## C-type Y2O3, Si on the Y site, charge +2, spin 1/2, on the Y site with 6 O at a mean 2.28 Å, about C1 symmetry, nucleus: O with 4 Y at 2.21 to 2.37 Å, 2.67 Å from the atom with the most spin
r2SCAN on HSE06 geometries results
remark: in a test radical the isotropic part was over 25% off the all-electron value
a_iso(¹⁷O): -22.1 MHz
anisotropic ¹⁷O hyperfine coupling constant b (A∥ = a + 2b): -18.7 MHz

## hafnium oxide (HfO2) (space group Pca21), C on the O site neighboring a vacant O site, charge +3, spin 1/2, on the O site with 3 Hf at a mean 2.10 Å and the O site with 4 Hf at a mean 2.18 Å, about C1 symmetry, nucleus: O with 1 C at 1.40 Å and 3 Hf at 2.07 to 2.61 Å, 1.4 Å from the atom with the most spin
PBEsol on HSE06 geometries results
remark: the electron may be partly the host's own
a_iso(¹⁷O): -4.59 MHz
anisotropic ¹⁷O hyperfine coupling constant b (A∥ = a + 2b): -18.0 MHz
¹⁷O nuclear quadrupole coupling e²Qq/h: -6.50 MHz
Voronoi spin population of the atom: 0.110 electrons

## magnesium oxide (MgO) (space group Fm-3m), Na on the Mg site neighboring a vacant Mg site, charge +1, spin 2, about C2v symmetry, nucleus: O with 4 Mg at 2.02 to 2.21 Å and 1 Na at 2.25 Å, with the most spin, mean of 2 alike
DD-PBE0 on HSE06 geometries results
a_iso(¹⁷O): -11.6 MHz
anisotropic ¹⁷O hyperfine coupling constant b (A∥ = a + 2b): -31.1 MHz
¹⁷O nuclear quadrupole coupling e²Qq/h: -16.3 MHz
Voronoi spin population of the atom: 0.858 electrons

## monoclinic ZrO2 (space group P21/c), W on the Zr site, charge +1, spin 1/2, about C1 symmetry, nucleus: O with 1 W at 2.09 Å and 3 Zr at 2.20 to 2.32 Å, 2.09 Å from the atom with the most spin
HSE06 results
a_iso(¹⁷O): 0.06 MHz
anisotropic ¹⁷O hyperfine coupling constant b (A∥ = a + 2b): -5.74 MHz
¹⁷O nuclear quadrupole coupling e²Qq/h: -2.73 MHz
η_Q: 0.17
Voronoi spin population of the atom: 0.041 electrons
atomic p spin population ρ_p (PAW sphere): 0.014 electrons

## alpha-quartz SiO2 (space group P3221), S on O's site next to interstitial O, charge +1, spin 1/2, about C1 symmetry, nucleus: O with 2 Si at 1.59 to 1.63 Å, 2.93 Å from the atom with the most spin
DD-PBE0 on HSE06 geometries results
a_iso(¹⁷O): -2.21 MHz
anisotropic ¹⁷O hyperfine coupling constant b (A∥ = a + 2b): -2.21 MHz
¹⁷O nuclear quadrupole coupling e²Qq/h: -5.09 MHz
Voronoi spin population of the atom: 0.012 electrons

## α-Al2O3, Cd on the Al site, charge 0, spin 1/2, about C1 symmetry, nucleus: O with 3 Al at 1.83 to 1.97 Å and 1 Cd at 2.03 Å, 4.11 Å from the atom with the most spin
r2SCAN on HSE06 geometries results
remark: in a test radical the isotropic part was over 25% off the all-electron value
a_iso(¹⁷O): -37.7 MHz
anisotropic ¹⁷O hyperfine coupling constant b (A∥ = a + 2b): -36.0 MHz

## β-Ga2O3 (space group C2/m), N on the O site neighboring Zn on the Ga site, charge +3, spin 1/2, on the Ga site with 4 O at a mean 1.84 Å and the O site with 3 Ga at a mean 1.91 Å, about Cs symmetry, nucleus: O with 1 N at 1.36 Å and 2 Ga at 1.97 to 2.25 Å, 1.36 Å from the atom with the most spin, mean of 2 alike
PBEsol on HSE06 geometries results
a_iso(¹⁷O): -7.42 MHz
anisotropic ¹⁷O hyperfine coupling constant b (A∥ = a + 2b): -21.7 MHz
¹⁷O nuclear quadrupole coupling e²Qq/h: -10.7 MHz
Voronoi spin population of the atom: 0.123 electrons

## rutile GeO2, Ga on the Ge site neighboring Si on the Ge site, charge +1, spin 1, about Cs symmetry, nucleus: O with 1 Si at 1.83 Å and 2 Ge at 1.92 Å, 4.86 Å from the atom with the most spin, mean of 2 alike
r2SCAN on HSE06 geometries results
remark: in a test radical the isotropic part was over 25% off the all-electron value
a_iso(¹⁷O): -6.47 MHz
anisotropic ¹⁷O hyperfine coupling constant b (A∥ = a + 2b): -6.93 MHz